Computed values

rev-vdW-DF2//r2SCAN+rVV10 predicts that the reaction O-H* + AlH3(NMe3) → O-AlH2(NMe3)* + H2 (AlH3(NMe3) = trihydrido(trimethylamine)aluminium) on methyl-terminated amorphous SiO2 with residual OH (2.8 Si-CH3 and 1.4 OH per nm²), a model of SiOCH (supercell area of 1.45 nm²) (remark: not checked against measurements; one patch of a glass that a learned potential made; the slab may have a lower form) has an energy of the adsorbed products relative to the separated reactants of -1.95 eV, a reaction energy to the fully separated products, referenced to the separated reactants of -1.90 eV and a reaction energy for desorption of the gaseous product of 0.05 eV.
PBE0-D3(BJ) gives the gas-phase reaction ZnMe(NiPr2) → ZnHMe + iPrN=CMe2 (remark: not checked against measurements) a ΔH‡_298K for a single step of 160.6 kJ mol⁻¹ and a one-step activation entropy at 298 K and 1 bar of -10 J/(mol K).
r2SCAN gives a Ga dangling bond (backed by two As and one O) near the interface of Al2O3 on Ga-terminated GaAs(001) (0.5 Å into the GaAs from interface 2, the lower cation-terminated (001) face of GaAs against Al2O3, total charge 0, reaction: among the atoms of Ga• + HCl, a step that breaks Ga-As, O-Al, O-Al and O-H and forms Ga-H, Al-O and O-Al) (remark: one path at one site in one model; an end point may not be fully relaxed; may include a change elsewhere in the stack; not checked against measurements) a reaction energy from isolated reactants to isolated products of 0.77 eV.
HSE06 ΔSCF on r2SCAN+rVV10 geometries predicts that a surface Hf atom (bonded to 6 O, and to O of the adsorbate; 1.6 Å below the adsorbate-free surface's top heavy atom) beside intact adsorbed (3-aminopropyl)triethoxysilane on hydroxylated monoclinic HfO2(-111), with 2.3 terminal OH and 2.3 bridging OH per nm² (coverage 0.76 per nm²) (remark: its lab check passed, but had no case like this; partly dissociated, with a bond stretched by over 18%; a bond of the surface opens; less sure for a transition metal in a compound) has a ΔEB(Hf 4f7/2) relative to the substrate line of -0.14 eV.
HSE06-D3//r2SCAN+rVV10 gives SiH2(NEt2)2 adsorbed on hydroxylated rutile SnO2(110), with 4.7 terminal OH and 4.7 bridging OH per nm² (coverage 0.58 per nm², reacted: SiC8H23N2 (with H from the surface, on O)) (remark: not checked against measurements; depends on the slab's thickness; other products may be lower) a reactive adsorption energy relative to the gas-phase molecule (negative = exothermic) of -1.27 eV.
transition-state theory on optB88-vdW//r2SCAN+rVV10 (no better than guessing on published processes) predicts that the initial uptake of isopropoxodimethylaluminium with no inhibitor on Cu(111) (clean) vs. a-Al2O3 (7.2 OH nm⁻²) (p_precursor = 10 Pa) (remark: r2SCAN+rVV10 missed its lab check on sticking probabilities; first steps on ideal surfaces, not a film's selectivity; one patch of a glass that a learned potential made; the slab has a lower form; this approach missed its lab check on selectivity; uptake on Al2O3 may be too high; uptake on Cu(111) may be too high) has an orders of magnitude by which uptake on Cu(111) is faster than on Al2O3 at 150 °C of -0.1 and an orders of magnitude by which uptake on Cu(111) is faster than on Al2O3 at 250 °C of -0.6.
r2SCAN+rVV10 on rev-vdW-DF2 geometries predicts that an ordered monolayer of the thiol C12H26S (R-SH → RS* + ½ H2, R = dodecyl) on bare TiN(100) surface (remark: this kind of calculation missed its lab check) has a most favourable monolayer density in terms of energy per molecule (of 3.2, 3.74 and 4.48) of 4.48 molecules/nm².
r2SCAN+rVV10 gives MoOCl4/Co(0001), clean surface (adsorbed as the whole molecule, 1.19 per square nanometre) (remark: at best metastable, as a reacted form is lower in r2SCAN+rVV10) an energy cost of deforming the surface to its adsorbed geometry of 0.35 eV, a molecular deformation energy on adsorption of 3.65 eV, an interaction term of the adsorption energy, with adsorbate and surface in their deformed geometries of -8.32 eV, an Ec^nl contribution to E_ads of -0.85 eV, a change in zero-point energy upon adsorption of -0.02 eV and an ω_max of the adsorbate (harmonic) of 557 cm^-1.
ωB97X-D3(BJ) predicts that the gas-phase reaction Zr(N(CH3)2)4 + cyclo[CH2SiH2CH2SiH2] → Zr(CH2SiH2CH2SiH2N(CH3)2)(N(CH3)2)3 (second reactant: a molecular model of a carbosilane ring of two Si; surface modeled: a low-k organosilicate) (remark: the new group bends back onto the metal, which a surface may not allow) has a Zr···N distance for the cleaved bond in the product of 2.60 Å, a MBO(Zr···N) for the cleaved bond in the product of 0.18, a r_Zr–C (new bond, product geometry) of 2.29 Å, a MBO(Zr–C) for the new bond in the product of 0.91, a r_Si–N (new bond, product geometry) of 1.77 Å and a MBO(Si–N) for the new bond in the product of 0.90.
RPBE ΔSCF on r2SCAN+rVV10 geometries gives a C atom (in C3H10AlN; bonded to 3 H and N; one of 3 alike) of reacted AlH3(NMe3) (split into C3H11AlN (on Co and Si) and H (on Co)) on bare CoSi2(111), ending in a Si-Co-Si trilayer (coverage 0.91 per nm²) (remark: not checked against measurements; other products may be lower; the hole is probably overscreened in this small cell) a core-level C 1s binding-energy shift (relative to C bonded to 3 H and N in gaseous AlH3(NMe3), after adding the adsorbate-free surface's work function) of -0.20 eV.
rev-vdW-DF2//r2SCAN+rVV10 gives the reaction SiMe2(nBu)(NMe2) → C8H20NSi* + H* (by C-H scission; SiMe2(nBu)(NMe2) = butyl(dimethylamino)dimethylsilane) on clean W(110) (supercell area of 1.13 nm²) (remark: not checked against measurements) a ΔE, separated reactants → adsorbed products, annealed surface of -2.44 eV.
scalar-relativistic r2SCAN predicts that an isolated neutral Pt–Au atom pair (lowest-energy state found, ratio of the interatomic potential to the unscreened nuclear repulsion) (remark: not checked against measurements; lacks spin-orbit coupling, which matters here) has a ratio of the interatomic potential to the unscreened nuclear Coulomb repulsion at 2 Å of 5.19e-06, a ratio of the interatomic potential to the unscreened nuclear Coulomb repulsion at 2.2 Å of -4.92e-05 and a ratio of the interatomic potential to the unscreened nuclear Coulomb repulsion at 2.4 Å of -6.88e-05.
optB88-vdW//rev-vdW-DF2 gives the reaction Ru(cyclo[CCHCHCHCH])(Cp)* → Ru(Cp)* + cyclo[CCHCHCHCH]* on Ru(10-11) (remark: the same calculation in rev-vdW-DF2 missed its lab check) a transition-state energy relative to the adsorbed reactant of 0.65 eV.
PBEsol gives a 6-atom Au cluster on θ-TaN(0001), with a full layer of NH in the places of the next N (lowest form found, unreacted with the surface) (remark: the same calculation in r2SCAN+rVV10 missed its lab check; a larger cell may hold a lower, longer shape; an idealized termination) a per-atom dissociation energy of the supported cluster into isolated adatoms of 1.04 eV, a dissociation energy for loss of one atom as an isolated adatom of 1.61 eV, a formation energy per atom relative to the bulk metal of 1.33 eV, an average binding energy per atom of the supported cluster, free-atom reference (positive = bound) of 2.40 eV, a splitting energy into 4-atom + 2-atom adsorbed clusters of 1.68 eV and a splitting energy into 3-atom + 3-atom adsorbed clusters of 1.70 eV.
B2GP-PLYP-D3(BJ)//ωB97X-D3(BJ) gives the gas-phase dissociative electron attachment e⁻ + SnMe(OMe)2 → SnMe(OMe)⁻ + OCH3 (remark: not checked against measurements) a thermochemical threshold at 0 K of 1.17 eV.
rev-vdW-DF2//r2SCAN+rVV10 gives HNMe2 adsorbed on Si(110), with one H on each top Si atom (adsorbed as the whole molecule, 0.80 per square nanometre) (remark: not checked against measurements) an Ead (negative values indicate attraction to the surface) of -0.33 eV.